First-principles data

NaAuSnTe2 (P2/c) by r2SCAN+rVV10 => interband imaginary permittivity ε″ at 0.5 eV 12, interband imaginary permittivity ε″ at 0.75 eV 5.7, interband imaginary permittivity ε″ at 1 eV 4.1, interband imaginary permittivity ε″ at 1.25 eV 4.3, interband imaginary permittivity ε″ at 1.5 eV 6.2, interband imaginary permittivity ε″ at 2 eV 10